First-principles data

| Crystal | Space group | System | Functional | Remark | Result |
|---|---|---|---|---|---|
| rutile SnO2 | P42/mnm | Sc on Sn's site, in its lowest form at each charge | HSEsol | not checked against measurements | (−/0) defect level above the top of the valence band 0.50 eV; shift per unit pressure of the (0/-1) defect level measured from the valence band edge, ET − EV -4 meV/GPa; d(EC − ET)/dp, 0/-1 level 57 meV/GPa |
| Zn_6 supported on single-layer h-BN | - | lowest form found, unreacted with the surface | r2SCAN+rVV10 | this method missed its lab check; a larger cell may hold a lower, longer shape | energy released per atom when isolated adatoms aggregate into the cluster (positive if exothermic) 0.34 eV; ΔE for detaching one adatom to infinite separation on the surface 0.42 eV; E_f/atom, referenced to the bulk metal 1.21 eV; binding energy per atom relative to free atoms (positive = bound) 0.48 eV; E_frag (4 + 2 atoms, fragments adsorbed) 0.64 eV; E_frag (3 + 3 atoms, fragments adsorbed) 0.99 eV |
| α-alumina | - | manganese substitutional on aluminum, charge +1, spin 3/2, about C3 symmetry, nucleus: Al with 6 O at 1.84 to 1.99 Å, 2.82 Å from the atom with the most spin, mean of 3 alike | DD-PBE0 on HSE06 geometries | - | e²qQ/h of ²⁷Al -2.11 MHz; N↑ − N↓ in the atom's Voronoi cell 0.002 electrons |
| Bi impurity at the bcc-Mo Σ13(431)[-111] STGB | - | one solute atom per 1.01 nm² | r2SCAN | not checked against measurements | E_seg^FS (substitutional site in bulk Mo → as-cleaved surface site, negative = bound) -3.90 eV |
| RuTi | Pm-3m | Pd dissolved, rich limits set by the pure elements or spontaneous vacancies, ignoring other compounds | optB86b-vdW on r2SCAN geometries | the same calculation in r2SCAN missed its lab check; this route is in doubt | equilibrium activation energy for diffusion by the Ru vacancy mechanism, relative to its most stable site (Ru-rich limit) 6.75 eV; equilibrium activation energy for diffusion by the Ru vacancy mechanism, relative to its most stable site (Ti-rich limit) 4.93 eV |
| reaction SiH3CH3* → CH3* + SiH3* on Ni/Si-terminated NiSi(111) precovered with 5.2 CH3 per nm² | - | 1.16 nm² cell | rev-vdW-DF2 | not checked against measurements | ΔrE for separately adsorbed species 0.37 eV |
| amorphous InGaO_x (In/Ga = 2/1) | - | O atom (bonded to 4 In; 3.49 Å from the defect) at an O vacancy holding two H (charge 0; as two H on metals; the missing O was bonded to 2 In and 1 Ga; nearest metals Ga at 1.9 Å, In at 2.0 Å, In at 2.1 Å, In at 3.4 Å and In at 3.8 Å) | HSE06 on r2SCAN geometries | such values missed their lab check; a learned potential made the glass; the structure isn't a minimum in HSE06; includes a lasting rearrangement of the glass | ¹⁷O C_Q 2.34 MHz |
| Nb(110) slab, initially bare, with H surface coverage of 26.1 atoms per square nanometre | - | 0.92 nm² cell | r2SCAN+rVV10 | from a provisional projection | mean ICOHP in the starting surface of the niobium–niobium back bonds that remain intact, surface Nb subsequently bonded to 1 added H -1.87 eV; final-state average ICOHP of the unbroken back bonds to Nb of surface Nb atoms having 1 added H neighbors -1.75 eV |
| NO adspecies on the Al termination of NiAl(100) | - | - | detailed balance with unit sticking on optB88-vdW//rev-vdW-DF2 | the same calculation in rev-vdW-DF2 missed its lab check on binding energies | desorption rate constant at 200 °C, log10(k/s⁻¹) -26.5; desorption rate constant at 300 °C, log10(k/s⁻¹) -18.9; desorption rate constant at 400 °C, log10(k/s⁻¹) -13.6 |
| reaction Ta((CH3)3CN)(HN(CH3)2)(N(CH3)2)N* → Ta((CH3)3CN)(N(CH3)2)N* + HN(CH3)2* on N-terminated ε-TaN(10-11) | - | - | optB88-vdW//rev-vdW-DF2 | the same calculation in rev-vdW-DF2 missed its lab check | transition-state energy relative to the adsorbed reactant 0.83 eV |
| nitrided SiO2 on the (11-20) face of 4H-SiC | - | Si atom (bonded to 1 N at 1.75 Å and 3 C at 1.85 to 1.96 Å; 3.0 Å from the defect's centre; 2.2 Å into the 4H-SiC from the interface) at interstitial H (charge +1; 4.8 Å into the 4H-SiC from the interface) in a stack | PBEsol ΔSCF on HSE06 geometries | atoms' shifts narrowly missed their lab check; one small model of the interface; the frozen core made Si's shifts 12% too large in test molecules | ΔEB(Si 2p) relative to the same atom in the defect-free system 1.01 eV; initial-state contribution to the Si 2p core-level shift relative to the same atom without the defect 1.03 eV; final-state relaxation contribution to the Si 2p BE shift vs. the same atom with no defect -0.02 eV |
| amorphous Ga-Zn oxide (Ga:Zn = 5:1) | - | 60 Ga atoms, defect-free, quenched sample 8 | r2SCAN with semicore states | such values missed their lab check; a learned potential made the glass | average magnitude of the ⁷¹Ga quadrupole coupling constant C_Q over all Ga atoms 16.6 MHz; average absolute ⁷¹Ga NQCC (C_Q) across the 33 sites bonded to 4 O atoms 16.6 MHz; average absolute ⁷¹Ga NQCC (C_Q) across the 25 sites bonded to 5 O atoms 16.4 MHz |
| AlN(0001), with three F for every four top Al atoms | - | surface Al atom (bonded to 3 N, and to P of the adsorbate; 1.7 Å below the adsorbate-free surface's top heavy atom) beside intact adsorbed PH3, coverage 1.00 per nm² | PBEsol ΔSCF on r2SCAN+rVV10 geometries | its lab check passed, but had no case like this; the slab has an unscreened polarization field; the slab's own field lowers the top's lines by roughly 0.55 eV against the substrate's; a bond of the surface opens | XPS chemical shift of Al 2p3/2 from the substrate component 0.02 eV |
| amorphous In-Ga-Zn-O (In:Ga:Zn = 2:1:3) | - | 36 Zn atoms, defect-free, quenched sample 7 | r2SCAN | not checked against measurements; a learned potential made the glass | mean initial-state 1s binding energy of the 30 Zn atoms bound to 4 O minus that of all Zn atoms 0.00 eV; mean initial-state 1s binding energy of the 5 Zn atoms bound to 5 O minus that of all Zn atoms -0.08 eV |
| bond-breaking attack by aqueous H2O2, whose O–O bond stays intact, on the Sc–O bond of the Sc-silicate model cluster Sc(OH)2(H2O)–OSi(OH)3 | - | 3 further explicit waters, etchant at 1 mol/L, a path on which the metal first binds the new group | ωB97M-V/C-PCM//B3LYP-D4 | this method missed its lab check; includes the metal's uptake of water; the metal may hold too few waters; forms with a further bridge, which can be much lower, were left out | third-intermediate free energy relative to infinitely separated reactants (non-water ligand added to the metal, bond still intact, T = 25 °C) -31.1 kJ mol⁻¹; ΔG‡ of TS4 (Sc–O bond scission) measured from the separated reactants at 25 °C -22.3 kJ mol⁻¹; Gibbs free energy of the product complex relative to the separated reactants at 25 °C -43.5 kJ mol⁻¹ |
| gas-phase dissociative ionization e⁻ + B(NMe2)2 → B(NMe2) + NMe2⁺ (rearranged) + 2 e⁻ | - | - | B2GP-PLYP-D3(BJ)//ωB97X-D3(BJ) | not checked against measurements | thermodynamic energy threshold E_thr at 0 K 9.07 eV |
| amorphous In-Ga-Zn oxide (In:Ga:Zn = 4:1:1) | - | O atom (bonded to 3 In and 1 Zn at 1.97 to 2.17 Å), defect-free, quenched sample 6 | r2SCAN with semicore states | such values missed their lab check; a learned potential made the glass | ¹⁷O C_Q 1.98 MHz |
| O2 adsorbed on Ru(0001) precovered with 1.3 cod per nm² | - | 1.59 nm² cell, cod: 1,5-cyclooctadiene | optB88-vdW//rev-vdW-DF2 | the same calculation in rev-vdW-DF2 missed its lab check on clean surfaces; an adsorbed state may be short-lived; it may split as it lands | adsorption energy ΔE_ads (exothermic negative) -2.21 eV |
| (111)-oriented Si slab terminated with one Cl per top atom and then given 0.9 F-for-Cl substitutions per nm² | - | recoil ejection of SiF from the surface, kick along the outward normal to the group SiF as a whole, which has 3 Si-Si bonds to the surface and whose Si lies 2.07 Å below the highest atom, 1.15 nm² cell at 0 K, one trajectory after a recoil of 7.732 eV | r2SCAN molecular dynamics | - | largest slab-atom displacement at the moment the ejected SiF comes clear 0.26 Å |
| interstitial O in amorphous In-Ga oxide (In:Ga = 1:1) | - | at a site where it rests at charge 0 as a peroxide ion, with O bonded to Ga at 2.00 Å, In at 2.16 Å, and O bonded to In at 2.22 Å, In at 2.34 Å, In at 2.53 Å | HSE06 (relaxed in HSE06) | a learned potential made the glass; not checked against measurements, and a related check on crystals missed; the RPA puts such levels lower in energy; one site in one model; includes a lasting rearrangement of the glass | (2−/0) defect level below the bottom of the conduction band 1.24 eV |
| diamond-cubic germanium | - | vacancy adjacent to a sulfur substitutional, in its lowest form at each charge | HSE06 | the spin is unsure | minimum principal component of the elastic dipole tensor for q = 0 (positive = expansive) -11.1 eV; intermediate eigenvalue of the elastic dipole tensor in charge state 0 (positive for lattice expansion) -11.1 eV; maximum eigenvalue of the elastic dipole tensor Pij for q = 0 (positive = expansive) 1.5 eV |
| Cu at the Σ9 (221)[1-10] symmetric tilt boundary in face-centred cubic Ir | - | substituting for Ir, 1.13 solute atoms per nm² | LAK + Landauer transport | the same calculation in r2SCAN missed its lab check on pure metals' clean boundaries; may not be converged | RA_doped − RA_clean 0.012 fΩ m²; area-specific resistance 0.687 fΩ m²; electron reflection coefficient R (mean) 56.9 %; Landauer conductance per unit area 0.8293 ×10¹⁵ S/m² |
| GaN(0001) with 75% OH and 25% H2O on the top-layer Ga sites | - | N atom (in C6H8N, which has no bond to the surface; bonded to 3 H and C; donating 3 H bonds to O) of reacted aniline (turned into C6H8N (with H from the slab, with no bond to the surface)), coverage 0.95 per nm² | r2SCAN ΔSCF on r2SCAN+rVV10 geometries | its lab check passed, but had no case like this; the slab has an unscreened polarization field; the surface is metastable, as it has a lower form; the slab's own field lowers the top's lines by roughly 0.2 eV against the substrate's; other products may be lower | N 1s BE (vs. E_vac of the adsorbate-free surface, one-point calibration to experiment) 405.50 eV; XPS chemical shift of N 1s from the substrate component 3.29 eV; initial-state component of the N 1s binding energy shift with respect to the substrate line 1.35 eV |
| reaction Rh(C2H4)2(Cp)* → Rh(C2H4)(Cp)* + C2H4* on Rh(100) | - | - | RPBE//rev-vdW-DF2 | an adsorbate's ring lies on the surface, and has nearly left its metal; an earlier saddle may be higher | transition-state energy relative to the adsorbed reactant 0.23 eV |